Computed values

Formula  System  Method  Result
wurtzite ZnO doped with 8.33% Ca on the cation sites  (0001)-oriented film at -1% biaxial strain, single Zn₄₄Ca₄O₄₈ special quasirandom structure  r²SCAN+rVV10  V per cation 23.93 Å^3; lattice parameter ratio c/a 1.627; mean internal coordinate u 0.3774; in-plane film stress, averaged over the two in-plane directions (tensile > 0) -1.9 GPa
vacancy-compensated La-doped Hf₀.₅Zr₀.₅O₂ in the antipolar Pbca structure, 6.25% La on cation sites, 1.56% V_O on O sites  on a (111) polar-phase template at +3% epitaxial strain, in its own energetically favored orientation, one Hf₁₅Zr₁₅La₂O₆₃ quasirandom configuration  r²SCAN+rVV10  V per cation 35.09 Å^3; in-plane film stress, averaged over the two in-plane directions (tensile > 0) 8.3 GPa